First-principles data

rock-salt YSb (space group Fm-3m)
functional: derived from the RPA on formation and cohesion (on PBEsol's orbitals)
compound E$_f$ per Sb atom (RPA): -2.66 eV